Simulation summary

HSE06 hybrid DFT predicts that N-decorated O vacancy near the interface of amorphous HfO2 on amorphous SiO2 (distance from interface 1 into the amorphous HfO2: 0.3 Å) (remark: one site in one model; a metastable level; this method missed its lab check) has a transition level above valence band of amorphous HfO2 (+1/0) of 1.68 eV and a transition level above valence band of amorphous HfO2 (0/-1) of 1.57 eV.